Calculated properties

| Formula | System | Functional | Remark | Result |
|---|---|---|---|---|
| bare TiN(100) surface | reaction AlMe2(OiPr) → C5H12AlO* + H* (by C-H scission, on the surface's metal atoms; AlMe2(OiPr) = isopropoxodimethylaluminium), in-plane cell area 1.16 nm², pressure of the gas 10 Pa | transition-state theory on optB88-vdW//r2SCAN+rVV10 | r2SCAN+rVV10 missed its lab check on sticking probabilities; assumes that the H is carried off | log10 of the site-normalised net rate (s⁻¹) at 150 °C, parallel reactions not considered -8.7; log10 of the site-normalised net rate (s⁻¹) at 250 °C, parallel reactions not considered -4.7; log10 of the site-normalised net rate (s⁻¹) at 350 °C, parallel reactions not considered -1.9; log10 of the site-normalised net rate (s⁻¹) at 450 °C, parallel reactions not considered 0.1 |
| [Au(NH2OH)(H2O)]⁺ in aqueous solution | linear, singlet, ligand bound by 1 amine N, protonated at O on N; ligand, in any protonation state: hydroxylamine | ωB97M-V/SMD//B3LYP-D4 with no outer waters | - | HOMO energy -10.120 eV; lowest unoccupied MO energy (orbital may be spatially diffuse) 0.639 eV; ΔG_solv (implicit solvent) -295.7 kJ mol⁻¹; μ (center-of-mass origin) 4.49 D |
| gaseous WBr4 | name: tungsten tetrabromide | ωB97M-V//ωB97X-D3(BJ) | - | cation relaxation energy (E_relaxed − E_neutral geometry) -0.19 eV; anion energy change on optimisation from the neutral molecule's geometry -0.66 eV |
| am-InGaZnO4 | Zn atom (bonded to 4 O; to 3 O without the defect; 2.62 Å from the defect) at interstitial H (charge +1; as a hydroxyl; nearest metals Zn at 2.3 Å, Zn at 2.6 Å, Zn at 2.6 Å, Zn at 2.7 Å and Ga at 2.8 Å) | HSE06 on r2SCAN geometries | such values missed their lab check; a learned potential made the glass | ⁶⁷Zn C_Q -30.2 MHz |
| SiH3(NiPr2) precursor or reactant on a dried a-SiO2 film surface with strained, exposed Si and 1.4 free OH/nm² | molecular adsorbate, areal density 0.69 nm⁻² | r2SCAN+rVV10 | this method missed its lab check; one small patch, and a learned potential made the glass; the surface is metastable, as it has a lower form; at best metastable, as a reacted form is lower in r2SCAN+rVV10 | adsorption energy, negative when adsorption is favourable -1.50 eV |
| GaAs (space group F-43m) doped with 6.9×10²⁰ cm⁻³ C occupying 3.12% of the As sublattice | periodically repeated neutral dopants, lattice constants fixed at the undoped r2SCAN values, no SOC | LAK on r2SCAN geometries | the same calculation in HSE06 missed its lab check | upward shift of the absorption onset energy 0.193 eV; hole optical effective mass 0.437 m_0; unscreened plasma frequency 1.47 eV |
| CH3O/PtSi(011), Si-terminated (axes b < a < c) | slab area 1.58 × 10⁻¹⁴ cm² per cell | rev-vdW-DF2 | not checked against measurements; the surface itself rearranges; may be far too high, as forms that rebuild the surface were set aside | E_f/adsorbate (mean) at 7.6 per nm², gas references CH4, H2O and H2 -0.02 eV; E_f/adsorbate (mean) at 10.1 per nm², gas references CH4, H2O and H2 0.35 eV; E_f/adsorbate (mean) at 10.8 per nm², gas references CH4, H2O and H2 0.50 eV |
| elemental silicon | Sb_Si-F_i associate, charge 0, atom: Si with 1 F at 1.76 Å, 3 Si at 2.36 Å and 1 Sb at 2.71 Å, 1.8 Å from the defect | r2SCAN ΔSCF | such values missed their lab check; one k-point can split like atoms by about 0.3 eV; the frozen core may make Si's shifts 10 to 20% too large | Si 2p binding energy shift with respect to the pristine bulk 0.57 eV; initial-state Si 2p binding-energy shift with respect to the pristine crystal 0.48 eV; screening contribution to the Si 2p binding-energy shift with respect to the pristine crystal 0.09 eV |
| a 5-atom Pt cluster on bare MgO(100) | lowest form found, unreacted with the surface | GGA-PBEsol | the same calculation in r2SCAN+rVV10 missed its lab check | average adatom–adatom binding energy per atom of the cluster, isolated-adatom reference (positive = attractive) 1.51 eV; energy to remove one atom from the cluster as an isolated adatom 2.36 eV; excess energy per atom relative to the bulk metal 2.02 eV; dissociation energy into adsorbed 3-atom and 2-atom clusters 3.50 eV |
| 3C-carborundum | V_C-V_C associate, lowest formation energy configuration for each q | HSE | not checked against measurements | lowest principal value of the elastic dipole tensor for q = +2, E_F = E_VBM (positive = expansive) -19.9 eV; elastic dipole P_mid (intermediate eigenvalue, positive for outward expansion of the crystal), charge +2, E_F = VBM -9.0 eV; largest elastic dipole eigenvalue at charge +2, Fermi energy at the valence-band maximum (positive if the lattice expands) 17.8 eV |
| gas-phase dissociation SbCl2(SMe)⁺ → SbCl(SMe)⁺ + Cl | - | ωB97M-V//ωB97X-D3(BJ) | not checked against measurements | fragmentation energy at 0 K 1.88 eV |
| the gas-phase protolysis SiCl(CH3)3 + CH3OH → Si(CH3)3(OCH3) + HCl | - | ωB97X-D3(BJ) | - | ΔS_rxn at 298 K and 1 bar -9.1 J/(mol K); ΔZPVE from reactants to products -10.2 kJ mol⁻¹ |
| F on Se's site in free-standing monolayer 2H-WSe2 | - | r2SCAN+rVV10 | such values missed their lab check | donor level (+1/0) above E_v 0.78 eV; donor ionization energy (+1/0) 0.92 eV; vacuum-aligned ε(+1/0) -4.56 eV; acceptor ionization energy (0/-1) 1.72 eV; acceptor level (0/-1) below E_c -0.02 eV; vacuum-aligned ε(0/-1) -3.62 eV |
| clean C54-TiSi2(001) | reaction [C2H5O]* + HfCl4 → Cl* + [C2H5O]HfCl3 at a full inhibitor layer of ethanol (bound by EtOH → C2H5O* + H*; 5.1 per nm²), in-plane cell area 1.57 nm², pressure of the gas 10 Pa | transition-state theory on optB88-vdW//r2SCAN+rVV10 | not checked against measurements; the slab has a lower form; with estimated vibrations | Arrhenius activation energy for reaction from the adsorbed state (250 °C) 0.82 eV; log k (base 10, k in s⁻¹) for the surface reaction from the adsorbed state at 250 °C 4.0; log10 k_r (reverse reaction, k_r in s⁻¹) at 250 °C 12.5; log10 of the reaction probability at 250 °C -9.1 |
| polar orthorhombic (Pca21) Hf0.5Zr0.5O2 with Ce on 6.25% of the cation sites | coherent with the (001) plane of the polar phase at -2% biaxial strain, in its own most stable orientation, one SQS supercell (Hf15Zr15Ce2O64) | GGA-PBEsol | not checked against measurements | smallest pseudocubic lattice constant 4.960 angstrom; intermediate pseudocubic lattice parameter 5.155 angstrom; longest pseudocubic lattice constant 5.281 angstrom |
| gaseous BMe2(OSiMe3) | name: dimethyl(trimethylsiloxy)borane | r2SCAN-D4//ωB97X-D3(BJ) | not checked against measurements | vertical IP 9.06 eV; ionization energy (adiabatic) 8.64 eV |
| gas-phase decomposition of the Te(NCO)2⁻ anion to NCO⁻ and neutral Te(NCO) | - | ωB97M-V//ωB97X-D3(BJ) | not checked against measurements | fragmentation energy at 0 K 1.59 eV |
| Pt_2/α-Al2O3(0001) (clean surface) | unreacted adsorbed state | GGA-PBEsol | the same calculation in r2SCAN+rVV10 missed its lab check; the flat form isn't level | energy of the heaped or upright form less the flat-lying form 0.73 eV |
| second transition state for W–O bond breaking in WO3 wet etching by aqueous F⁻ (cluster model WO2(OH)-OWO2OH) | 3 further explicit waters, etchant at 1 mol/L, a path on which the metal first binds the new group; at this point: H transfer | ωB97M-V/SMD//B3LYP-D4 | - | Wiberg bond order between the central W and the leaving O 0.28; IAO atomic charge at the W centre 2.09 e; net atomic charge of the leaving O from IAO population analysis -0.87 e |
| a-Ga-Zn-O (cation ratio Ga:Zn = 1:5) | Zn atom (neighbours O at 1.91, 1.93 and 1.93 Å; nearest metal Zn at 2.95 Å; 1.92 Å from the defect) at an O vacancy (charge +1; the missing O was bonded to 4 Zn; nearest metals Zn at 1.7 Å, Zn at 1.9 Å, Zn at 2.1 Å, Zn at 2.5 Å and Zn at 3.4 Å) | LAK on r2SCAN geometries | not checked against measurements; a learned potential made the glass; the isotropic part lacks core polarization; this form is never the stable one in HSE06 | A_iso(⁶⁷Zn) 15.4 MHz; zinc-67 principal hyperfine parameter A of smallest magnitude 10.6 MHz; ⁶⁷Zn hyperfine coupling A_yy (intermediate-magnitude principal value) 10.9 MHz; largest-magnitude ⁶⁷Zn A-tensor principal component 24.8 MHz |
| gas-phase electron-impact dissociative ionization CF3OH + e⁻ → OH⁺ + CF3 + 2e⁻ | parent molecule: trifluoromethanol | CCSD(T)//ωB97X-D3(BJ) | - | thermochemical onset at 0 K 17.80 eV |
| sulfur interstitial in the subsurface region of CoSi2(111) (Si-terminated) | S areal density 2.0 nm⁻², energetically preferred site in the top 2.58 Å of the solid | RPBE on rescaled rev-vdW-DF2 geometries | the same calculation in rev-vdW-DF2 missed its lab check on pure metals; the thin clean slab is slightly more stable with its upper planes slid; metastable, as a structure with a displaced host atom lies over 1 eV lower | reaction energy for H2S(g) → S(absorbed) + H2(g) (negative if exothermic) 3.72 eV; ΔE relative to on-surface S 4.40 eV |
| β-Si3N4 (0001) surface with OH and NH densities of 6.0 and 6.0 nm⁻², respectively | reaction O-H* + HfCl4 → O-HfCl3* + HCl (first ligand exchange), slab model with a 1.50 nm² lateral cell | rev-vdW-DF2//r2SCAN+rVV10 | not checked against measurements | adsorption energy before reaction (negative if bound) -0.81 eV; E_rxn (separated products vs. separated reactants) 0.43 eV; E(separated products, best site found) − E(separated reactants) -0.03 eV; reaction energy from separated reactants to adsorbed products, before desorption 0.08 eV; ΔE_des of the gaseous product 0.35 eV |
| single copper solute atom on a substitutional site 3.7 Å below the (100) surface of rhodium | - | rev-vdW-DF2 | this method missed its lab check on pure metals | E_sub (Cu replacing Rh, solid Cu and Rh as references) 0.41 eV |
| B-tantalum(V) oxide | Cu_Ta center | HSE | a charge may not be stable; this method missed its lab check | lowest charge state that is stable -4 e |
| gaseous InCl(NH3) | name: amminechloroindium | PBE0-D3(BJ)//ωB97X-D3(BJ) | not checked against measurements | vertical IP 8.51 eV; ionization energy (adiabatic) 8.05 eV; adiabatic electron affinity (optimised anion fragmented but still loosely held together) 0.26 eV; VDE (anion optimizes to a loose complex of fragments) 0.71 eV |
| Ru(0001) precovered with one monolayer of H in threefold fcc hollows | reaction BuSH → SBu* + H* (by S-H scission; BuSH = butanethiol), in-plane cell area 1.01 nm², pressure of the gas 10 Pa | transition-state theory on optB88-vdW//r2SCAN+rVV10 | r2SCAN+rVV10 missed its lab check on sticking probabilities | Arrhenius activation energy for reaction from the adsorbed state (250 °C) 0.94 eV; log k (base 10, k in s⁻¹) for the surface reaction from the adsorbed state at 250 °C 3.0; log10 k_r (reverse reaction, k_r in s⁻¹) at 250 °C 11.8; log10 of the reaction probability at 250 °C -8.3 |
| O interstitial in amorphous Ga2O3 | E_F = E_CBM, μ = ½E(O2) | HSE | a learned potential made the glass; not checked against measurements, and a related check on crystals missed | formation energy standard deviation among defect sites, charge 0 0.26 eV; formation energy standard deviation among defect sites, charge -2 0.40 eV |
| zirconium-doped Pca2_1 HfO2 (50% of cation sites) with the dopants filling neighbouring cation planes perpendicular to the polar c axis successively | Hf16Zr16O64 cell at its equilibrium lattice parameters | HSE | - | a-axis lattice constant 5.256 angstrom; lattice constant b 5.046 angstrom; lattice constant c 5.072 angstrom |
| amorphous multicomponent oxide with In, Ga and Zn cations in a mole ratio of 3:2:1 | In atom (bonded to 6 O; 3.80 Å from the defect) at interstitial H (charge +1; as a hydroxyl; nearest metals Ga at 2.4 Å, In at 2.6 Å, Zn at 2.6 Å, Ga at 2.8 Å and In at 3.1 Å) | r²SCAN | not checked against measurements; a learned potential made the glass; without the cell's charged background, about 0.2 eV higher per unit of positive charge; with the core hole its sign may differ | In 1s XPS binding energy shift (initial-state approximation) referenced to the mean of all In sites in the defect-free film 0.17 eV; initial-state chemical shift of the In 1s XPS binding energy from the same atom's defect-free value 0.08 eV |
| Mo vacancy in a stack of amorphous Al2O3 between Mo(110) electrodes | outermost electrode layer at interface 1, site coordinated by 3 Al + 10 Mo, 8.9×10¹³ cm⁻² | r²SCAN | one site in one model; the defect moves or rebonds away from this site | closest Mo-Mo approach across the vacancy 2.60 angstrom |
| ZrCl4 adsorbed on amorphous Si2N2O with 1.7 NH2, 3.4 OH and 3.4 NH per nm² | coverage 0.85 per nm², intact | r2SCAN+rVV10 | one small patch, and a learned potential made the glass; the surface is metastable, as it has a lower form | length of the shortest adsorbate-to-surface Zr-N bond 2.42 angstrom; length of the shortest O-H···Cl H-bond, measured from the surface H atom to the acceptor 2.28 angstrom; largest-magnitude change in Zr-Cl bond length on adsorption (signed) 0.130 angstrom |